PBEsol+U gives cubic perovskite URbO₃ a magnetic moment of 0.20 μB per atom. r2SCAN+SOC gives trigonal KCrS₂ (potassium chromium disulfide) (No. 164) a magnetic moment of 0.75 μB per atom. GGA-PBEsol gives tetragonal Cu₂Ce₂Mg (100) (No. 127) (slab thickness = 7.7 Å) a magnetic moment of 0.35 μB per atom. r2SCAN meta-GGA gives tetragonal Cu₃NiCo (110) (No. 107) (slab thickness = 3.5 Å) a magnetic moment of 0.55 μB per atom. DFT-LDA predicts that tetragonal SnNi₂U₂ (100) (No. 127) (slab thickness = 13.3 Å) has a magnetic moment of 0.31 μB per atom. GGA-PBEsol gives monoclinic Au₅V (No. 10) a magnetic moment of 0.44 μB per atom. HSE06 hybrid DFT gives tetragonal Fe₂Na₂OSe₂ (No. 139) a magnetic moment of 1.14 μB per atom. vdW-DF-cx predicts that the (010) surface of MnCu2Zn6 (C2/m) (7.6 Å film) (remark: not the ground state) has a magnetic moment of 0.37 μB per atom.